[RPBE on r²SCAN geometries] Pd2Si (P-62m), Re on Si's site, the lowest of the inequivalent sites, rich limits set by the pure elements or spontaneous vacancies, ignoring other compounds (remark: not checked against measurements): Re impurity formation energy in the Pd-rich limit, referenced to bulk Re = 2.07 eV, Re impurity formation energy in the Si-rich limit, referenced to bulk Re = 4.06 eV
[optB88-vdW//rev-vdW-DF2] reaction Rh(MeCp)(chd)* + H* → Rh(chd)* + MeCpH* on Rh(211) precovered with 11.2 H per nm², 1.78 nm² cell, MeCpH: 1-methylcyclopentadiene, chd: 1,3-cyclohexadiene (remark: the same calculation in rev-vdW-DF2 missed its lab check on clean surfaces' barriers; the clean surface's value is doubtful; the barrier may be too low, as DFT didn't follow the whole path; only an estimate, as no saddle converged; the clean surface's cell may differ in width): ΔEa,app (covered − clean), with gas-phase reference states = 1.06 eV
[optB86b-vdW] a bilayer of GaSe-type Ga2SSe (Se-Ga-Ga-S from the bottom) on SnS2 in AbC AbbA stacking, sites lettered from the bottom, anions in capitals, strained to a common lattice (remark: not checked against measurements): VBM energy with the top-side vacuum level set to zero = -6.215 eV, conduction band edge Ec relative to the vacuum level on the upper side = -5.553 eV
[r²SCAN+rVV10] polar orthorhombic (Pca21) Hf0.5Zr0.5O2 with uncompensated vacancies on 3.12% of the O sites, (001) film at -2% biaxial strain, one quasi-random Hf16Zr16O62 cell, lowest unconstrained path found for polarization reversal in 32 formula units: volume per cation site at the transition state = 32.46 Å3, calculated VBM–CBM gap (at the transition state) = 1.75 eV
[HSE06 (partly with r²SCAN force constants) + T-matrix and Boltzmann transport] baddeleyite-type hafnium oxide, Au substituting for Hf (AuHf), q = -3, Au relaxed off-site to a vacancy–interstitial-like geometry, no electron–phonon scattering, defect density 1e20 cm⁻³, isotropic average (remark: the same calculation in r2SCAN missed its lab check on dopants that give free carriers; the defect's scattering is probably a little low; the host's anharmonic force constants fit less well than usual): lattice contribution to the thermal conductivity at 200 K = 11.0 W/m-K, lattice contribution to the thermal conductivity at 400 K = 6.70 W/m-K, lattice contribution to the thermal conductivity at 600 K = 5.00 W/m-K
[transition-state theory on rev-vdW-DF2//r²SCAN+rVV10] α-quartz SiO2(10-10) with 7.6 vicinal silanols per nm², reaction O-H* + InMe3 → O-InMe2* + CH4 (first ligand exchange), 1.31 nm² cell (remark: r2SCAN+rVV10 missed its lab check on barriers): log10 of the rate constant in s⁻¹ from the adsorbed state at 300 °C = 10.5, log10 of the rate constant in s⁻¹ from the adsorbed state at 400 °C = 10.7
[PBEsol ΔSCF on r²SCAN+rVV10 geometries] Co(0001) (clean surface), C atom (in CH3; bonded to 3 H, and to 3 Co of the surface) of reacted SiMe3(NHSiMe3) (split into C5H16NSi2 (on Co) and CH3 (on Co)), at a coverage of 0.68/nm² (remark: not checked against measurements; other products may be lower): core-level C 1s binding-energy shift (relative to C bonded to 3 H and Si in gaseous SiMe3(NHSiMe3), after adding the adsorbate-free surface's work function) = -0.56 eV
[r²SCAN+rVV10] initially bare Si(111), with adatoms and rest atoms (2×2), after adsorbing 2.0 HBr per nm², 1.53 nm² cell (remark: a rebuilt layer, which a real surface needn't reach): mean net atomic charge (Bader) of added H with 1 Si neighbors = -0.66 e, average H-Si distance for added H with 1 bonded Si neighbors = 1.495 Å